At the SCAN+rVV10 level, a film with its surfaces parallel to the (100) planes of Nb-Pt compound NbPt (thickness ≈ 9 Å, V substituted for the outermost Nb) shows a density of states within about 0.2 eV of the Fermi level of 0.897 states/eV per atom, a spin polarisation near the Fermi level of -5.15 % and a largest spin moment on one atom of 1.768 μB.
At the PET-OMat-S (machine-learned potential) level, the (110) MgAgAs-type ErNiSb surface (slab thickness = 6.6 Å) shows a surface energy of 1.24 J/m2.
At the r2SCAN meta-GGA level, substitutional scandium on the germanium site (Sc_Ge) in zirconium germanate (ZrGeO4) [I4_1/a, no. 88] (1-in-8 replacement) shows a net spin moment of the cell of 1 μB and a largest spin moment on one atom of 0.103 μB.
According to r2SCAN+rVV10, the (010) surface of Cs2Ge3Te5 [C2/m] (4.3 Å film) has a surface energy of 0.24 J/m2.
At the HSE06 hybrid DFT level, the Mg-Rh-Al compound Mg2RhAl3 [P6_3/mmc, no. 194] (remark: doubtful: it includes the strain energy of another functional's geometry) shows an energy of formation of -0.52 eV/atom.
According to r2SCAN meta-GGA, the (010) surface of manganese aluminum boride (MnAlB) [C2/m, no. 12] (slab thickness = 7.3 Å) has a density of states within about 0.2 eV of the Fermi level of 0.370 states/eV per atom, a spin polarisation near the Fermi level of -49.98 % and a largest spin moment on one atom of 2.845 μB.
According to r2SCAN-L, Cd substituting for Zn (next to 2 Ni and 7 Zn) in NiZn6 [Cmcm] (1 in 24) (remark: doubtful: it includes the strain energy of another functional's geometry) has a substitution energy of 0.19 eV.
At the DFT (PBEsol) level, tantalum nickel arsenide (TaNi7As2) [I4/mmm, no. 139] (remark: without LO-TO splitting) shows a top optical phonon of 288 cm-1.
According to BEEF-vdW, the (100) YPdBC surface [P4/nmm, no. 129] (slab thickness = 11.1 Å) has a density of states within about 0.2 eV of the Fermi level of 0.247 states/eV per atom.
According to r2SCAN meta-GGA, the (100) surface of indium aluminum arsenide (InAl2As3) [Pmn2_1, no. 31] (slab thickness = 8.2 Å) has an ionization energy of 5.52 eV.
According to SCAN+rVV10, the (100) YRh2B2C surface [I4/mmm, no. 139] (slab thickness = 3.7 Å) (remark: doubtful: it includes the strain energy of another functional's geometry) has a surface energy of 2.24 J/m2.
At the PET-OMAD-S (machine-learned potential) level, the (110) surface of Mg-Ir-Au compound Mg3IrAu2 [P4/mmm, no. 123] (slab thickness = 13.4 Å) shows a surface energy of 1.21 J/m2.
At the r2SCAN meta-GGA level, a neutral C vacancy in Zr4ZnC2Bi [P-6m2] (32-atom cell, from the pure elements) shows a defect formation energy of 2.98 eV.
According to r2SCAN meta-GGA, Ca2MgCoRh [C2/c] has a net moment of 0.28 μB/atom.
According to optB88-vdW, RbSeS2 [P1] has an energy of formation of -0.64 eV/atom.
At the HSE06 hybrid DFT level, substitutional tungsten on the strontium site (W_Sr) (12-fold site) in Ruddlesden–Popper Sr3Ti2O7 [I4/mmm, no. 139] (1-in-12 replacement) (remark: doubtful: it includes the strain energy of another functional's geometry) shows a substitution energy of 8.81 eV.
At the MGGAC level, the (100) surface of hafnium titanium silicide (HfTi2Si2) [P4/mbm, no. 127] (slab thickness = 10.3 Å) shows a density of states within about 0.2 eV of the Fermi level of 0.760 states/eV per atom.
According to vdW-DF2, the Au-Cu-In compound AuCuIn4 [P4/mmm, no. 123] has a density of states within about 0.4 eV of the Fermi level of 0.331 states/eV per atom.
At the AM05 level, a neutral Ca interstitial in Ca3Mg4 [P63/m] (28-atom cell) shows a density of states within about 0.4 eV of the Fermi level of 0.786 states/eV per atom.
At the r2SCAN meta-GGA level, the (001) surface of sodium lithium iridium oxide (Na2Li2IrO4) [C2/m, no. 12] (slab thickness = 12.0 Å) shows a work function of 2.57 eV.
According to DFT (PBEsol), substitutional arsenic on the bismuth site (As_Bi) in In2PBi [I-42d, no. 122] (1-in-8 replacement) has a substitution energy of -0.39 eV.
At the r2SCAN meta-GGA level, Sb substituting for Hg in Cu2HgSiSe2Te2 [Fmm2] (1 in 4) shows a substitution energy of 1.21 eV.
At the r2SCAN+D3(BJ) level, hafnium tantalum selenide (HfTaSe4) [P-3m1, no. 164] shows a density of states within about 0.4 eV of the Fermi level of 0.333 states/eV per atom.
According to HSE06 hybrid DFT, the (010) surface of Ag-Zn-Ga compound Ag6ZnGa5 [C2/m, no. 12] (slab thickness = 13.1 Å) (remark: doubtful: it includes the strain energy of another functional's geometry) has a surface energy of 0.70 J/m2.